DFT results

When CaIn (Pm-3m) is calculated with derived from the RPA on formation and cohesion (on r2SCAN's orbitals), the formation energy of a compound per Ca atom by the RPA is -0.88 eV.